When (2×1) Si(100) with H on every dimer atom, one each, after 5.1 nm⁻² of the H is displaced by Cl (in-plane supercell area: 1.18 nm2) is calculated with HSE06//r2SCAN+rVV10 (remark: r2SCAN+rVV10 missed its lab check on level shifts), the HOMO level of the slab relative to vacuum is -6.38 eV and the CBM of the slab vs. vacuum is -4.61 eV.